First-principles data

Within r²SCAN with HSE06 band edges, the Na_i defect in NaCdAs (Pnma) (Δμ at the growth limit of lowest defect ΔHf) is found to have an energy of defect formation with the Fermi level at the gap centre of 0.94 eV.
Within HSE06, the Al_Ti–Mg_Ti pair in anatase TiO2 (remark: shallow levels aren't counted) is found to have a min. stable charge state of -3 e.
Within r2SCAN, the (100) face of ZrFe4P2 (P4_2/mnm) (terminated by P over Fe) is found to have a directionally averaged tensile surface stress of 0.7 N/m.
Within r2SCAN, the (20-1) face of Ba2SrIrO6 (C2/m) (terminated by half a plane of Sr over BaO2) is found to have a site-projected magnetic moment of the outermost Ir atoms of 1.09 μB.